Computed values

## AlCo4Fe3 (#123)
r²SCAN results
net moment: 1.87 μB per atom

## MnGe2Se4 (P-1)
r²SCAN+rVV10 results
largest atomic moment: 4.33 μB
magnetisation: 0.00 T
lead of parallel spins over the best other order: -37 meV per magnetic atom

## Mn4BaRbAs4 (#123), compare: elements
PBEsol results
volume in PBEsol: 21.33 Å³ per atom
formation energy in PBEsol: -0.436 eV per atom
largest moment on an atom in PBEsol: 2.85 μB

## Zr4HfN6 (#12)
PBEsol results
volume: 12.5 Å³ per atom